Computed values

## LuCo4Au (space group F-43m, cubic), double counting: fixed, kelvin: 600
PBEsol+DMFT at 600 K with a fixed double counting, paramagnetic results
DMFT gap in the paramagnetic phase: 0.0 eV
DFT+DMFT mass enhancement factor: 2.3
DMFT electronic specific heat coefficient per formula unit: 93.7 mJ/(mol K²)
DMFT long-time local moment along one axis in the paramagnetic state, maximum over sites: 0.8 μB
largest equal-time local moment along one axis in DMFT: 1.59 μB

## CoFeF6 (space group P21/c, monoclinic), double counting: following, kelvin: 600
PBEsol+DMFT at 600 K, paramagnetic results
DMFT gap in the paramagnetic phase: 4.9 eV
DMFT long-time local moment along one axis in the paramagnetic state, maximum over sites: 4.8 μB
largest equal-time local moment along one axis in DMFT: 4.82 μB

## SrLaNiO4 (space group I4mm, tetragonal), double counting: following, kelvin: 600
PBEsol+DMFT at 600 K, paramagnetic results
DMFT gap in the paramagnetic phase: 0.0 eV
DFT+DMFT mass enhancement factor: 2.4
DMFT electronic specific heat coefficient per formula unit: 7.8 mJ/(mol K²)
DMFT long-time local moment along one axis in the paramagnetic state, maximum over sites: 0.6 μB
largest equal-time local moment along one axis in DMFT: 1.35 μB

## MnCoSi (space group P-62m, hexagonal), double counting: fixed, kelvin: 600
PBEsol+DMFT at 600 K with a fixed double counting, paramagnetic results
DMFT gap in the paramagnetic phase: 0.0 eV
DMFT long-time local moment along one axis in the paramagnetic state, maximum over sites: 2.8 μB
largest equal-time local moment along one axis in DMFT: 3.15 μB

## Mn3Os (space group Immm, orthorhombic), double counting: fixed, kelvin: 600
PBEsol+DMFT at 600 K with a fixed double counting, paramagnetic results
DMFT gap in the paramagnetic phase: 0.0 eV
DMFT long-time local moment along one axis in the paramagnetic state, maximum over sites: 3.2 μB
largest equal-time local moment along one axis in DMFT: 3.45 μB

## Fe2Co2Ge (space group R-3m, rhombohedral), double counting: fixed, kelvin: 600
PBEsol+DMFT at 600 K with a fixed double counting, paramagnetic results
DMFT gap in the paramagnetic phase: 0.0 eV
DMFT long-time local moment along one axis in the paramagnetic state, maximum over sites: 2.2 μB
largest equal-time local moment along one axis in DMFT: 2.56 μB

## CrFeNi2 (space group I4/mmm), double counting: fixed, kelvin: 600
PBEsol+DMFT at 600 K with a fixed double counting, paramagnetic results
DMFT gap in the paramagnetic phase: 0.0 eV
long-lived local magnetic moment (DMFT): 1.9 μB
DMFT instantaneous local magnetic moment: 2.79 μB